First-principles data

## amorphous InGaZnO4 with a low mass density of 4.75 g cm⁻³, Zn atom (bonded to 4 O; 3.72 Å from the defect) at an O vacancy holding two H (charge 0; as two H on metals; the missing O was bonded to 2 In and 1 Zn; nearest metals In at 2.1 Å, In at 2.5 Å, Zn at 2.5 Å, Zn at 2.6 Å and Zn at 3.7 Å)
HSE06 on r²SCAN geometries results
remark: such values missed their lab check; a learned potential made the glass
⁶⁷Zn quadrupole coupling constant (C_Q): -16.8 MHz